According to r²SCAN+rVV10, the (010) surface of LaNbO4 [P2/c] has an ionization potential (IP) of 7.17 eV.
According to DFT (r2SCAN), the (010) surface of ThP2O7 [Pca21] has an ionization potential (IP) of 7.85 eV.
At the DFT (r2SCAN) level, a (130) slab of ThZr2N4 [Cmcm, No. 63] shows an ionization potential (IP) of 3.42 eV.
According to r²SCAN+rVV10, a (0001) slab of MoTeSe [P321, No. 150] has an ionization potential (IP) of 4.49 eV.
According to r²SCAN+D4, a (100) slab of uranyl selenate [P-1, No. 2] has an ionization potential (IP) of 9.20 eV.
According to DFT (r2SCAN), the (010) surface of ZrGe7O16 [Immm] has an ionization potential (IP) of 8.03 eV.
At the r²SCAN+rVV10 level, a (10-14) slab of NaNdS2 [R-3m, No. 166] (remark: 4f levels left out) shows an ionization potential (IP) of 5.24 eV.
According to DFT (r2SCAN), a (111) slab of cubic yttrium(III) oxide has an ionization potential (IP) of 5.65 eV.
According to DFT (r2SCAN), the (100) surface of Li3NbO4 [I-43m] has an ionization potential (IP) of 6.17 eV.
At the r²SCAN+rVV10 level, a (010) slab of CdBeTe2 [Pna21, No. 33] shows an ionization potential (IP) of 5.53 eV.
At the DFT (r2SCAN) level, a (110) slab of Li2ZnF4 [Cmmm, No. 65] shows an ionization potential (IP) of 6.67 eV.
At the DFT (r2SCAN) level, a (101) slab of In3SbS6 [P21/m, No. 11] shows an ionization potential (IP) of 5.60 eV.